DFT results

LAK on r2SCAN geometries gives an In atom (bonded to 5 O; to 4 O without the defect; 2.48 Å from the defect) at interstitial H (charge -1; as a hydroxyl; nearest metals In at 2.4 Å, In at 2.5 Å, In at 2.7 Å, In at 2.9 Å and Ga at 3.2 Å) in amorphous In-Ga-Zn oxide (In:Ga:Zn = 10:1:1) (remark: such values missed their lab check, which had only other elements; a learned potential made the glass; it may ionize in a larger cell; metals trap two of the electrons, and in HSE06 such forms are almost never as stable as charge +1; includes a lasting rearrangement of the glass) a C_Q (e²qQ/h) of ¹¹⁵In of -122 MHz.
rev-vdW-DF2 predicts that Ta(CH$_{3}$)$_{3}$Cl adsorbed on the Al-terminated (110) face of Al$_{3}$Ta after preadsorption of 2.9 C$_{2}$H$_{5}$ species per nm² (lateral cell area: 1.4 nm²) (remark: this method missed its lab check on clean surfaces) has a formation energy ΔE$_{f}$ with respect to solid tantalum and gaseous CH$_{4}$, HCl and H$_{2}$ of 0.35 eV and a change in adsorption energy relative to the clean surface (positive = weaker binding) of 0.23 eV.
RPBE//rev-vdW-DF2 gives the transfer of one hydrogen atom from CH$_{3}$CH$_{2}$OH* to the surface, leaving CH$_{3}$CH$_{2}$O*, on Mo(110) initially covered with 2.3 Cp rings/nm² (lateral cell area: 1.75 nm²) (remark: the reactant is unbound in this method, so this means little) a reaction barrier measured from the adsorbed reactant of 0.30 eV.
DD-PBE0 on HSE06 geometries gives the Y$_{Hf}$-Ti$_{Hf}$ complex in hafnon (HfSiO$_{4}$) (charge 0, spin 1/2, about C1 symmetry, nucleus: Si with 4 O at 1.58 to 1.67 Å, 1.67 Å from the atom with the most spin) a net unpaired spin inside the atomic Voronoi polyhedron of -0.004 electrons.
optB88-vdW//rev-vdW-DF2 gives the reaction Hf(N(CH3)2)4* + H* → Hf(N(CH3)2)3* + HN(CH3)2* on Si-terminated HfSi(210) (axes b < c < a) (remark: the same calculation in rev-vdW-DF2 missed its lab check; the saddle is only one stage's, and another may be higher; DFT didn't follow the whole path) an E$_{act}$ vs. separately adsorbed reactants of 1.07 eV.
TASK predicts that an O vacancy with added H near the interface of amorphous Al2O3 on SnO(001) (2.7 Å into the SnO from interface 1) (remark: one site in one model; shallow levels aren't counted; the passivant doesn't stay bonded at the defect; includes a wider rearrangement of the stack; its depth differs with its charge) has a lowest-energy charge state over the entire SnO bandgap of 3 e.
r2SCAN on HSE06 geometries predicts that the Mn$_{Ga}$-Be$_{Ga}$ complex in wurtzite GaN (P6$_{3}$mc, #186) (charge -1, spin 2, about Cs symmetry, nucleus: Ga with 4 N at 1.95 to 1.96 Å, 3.18 Å from the atom with the most spin) (remark: the isotropic part lacks core polarization; in a test radical the isotropic part was over 25% off the all-electron value) has a Fermi contact term for ⁶⁹Ga of 12.2 MHz and a b(⁶⁹Ga) (axial hf term, A∥ = a + 2b) of 0.70 MHz.
PBEsol ΔSCF on r2SCAN+rVV10 geometries predicts that a Cl atom (bonded to Si of the surface) of reacted GeCl4 (split into Cl3Ge (on Si) and Cl (on Si)) on Si(100)-2×1 surface saturated with H–Si–Si–OH dimers, all oriented the same way within a row (at a coverage of 0.85/nm²) (remark: its lab check passed, but had no case like this; the surface is metastable, as it has a lower form; includes a rearrangement of the slab; other products may be lower) has an E$_{B}$(Cl 2p3/2) (adsorbate-free surface E$_{vac}$ = 0, calibrated to one experimental line) of 203.65 eV.
ωB97M-V//r2SCAN+rVV10 predicts that the reaction Mg* + 2 Hdmae(g) → Mg vacancy holding 2 H + Mg(dmae)2(g) (dmae = 2-dimethylaminoethoxide) at a top Mg atom (originally bonded to 5 O) on clean MgO(100) (A = 1.41 nm² per surface cell) (remark: r2SCAN+rVV10 missed its lab check on which materials etch) has a total reaction energy per atom removed of 1.38 eV.
r2SCAN+rVV10 predicts that the removal of one surface atom as Ag(g) on O-covered Ag(100) at a coverage of 12.0 O atoms/nm², starting from the clean surface (A = 1.33 nm² per surface cell) (remark: not checked against measurements; a rebuilt layer, which a real surface needn't reach; an upper bound) has a ΔE$_{removal}$ at the most favorable site found, with any ligands drawn from the surface of 3.15 eV.
r2SCAN-D4/SMD//B3LYP-D4 predicts that the aqueous cleavage of the Si-O bond of SiF-O at a corner of the cube Si8O12, whose other corners bear H (a cluster model of SiO2) by HF (1 M etchant, 3 more waters treated explicitly, associative channel) (remark: this method missed its lab check; the change with temperature is unreliable) has a log10(k$_{Eyring}$/s⁻¹) per bond at 80 °C with 1 mol/L etchant of 2.7.
DFT-r2SCAN gives the V$_{C}$-O$_{C}$ complex in 4H-SiC (first defect on the hexagonal (h) and second on the cubic (k) C site, net magnetic moment 1 μB when the charge is +1 and 0 μB when it is 0) (remark: such values missed their lab check) a free-to-bound emission linewidth at 0 K (electron capture in charge state +1) of 0.40 eV and a 0 K emission peak width (FWHM) for capture of a VBM hole by the 0 charge state of 0.37 eV.